RPBE run on Ru at the Σ = 5 (310)[001] symmetric tilt grain boundary in bcc Mo, 1.27 solute atoms per nm² (remark: the same calculation in r2SCAN missed its lab check) finished: minimum segregation energy over all sites, relative to the most stable bulk Mo site (negative if bound) = -0.65 eV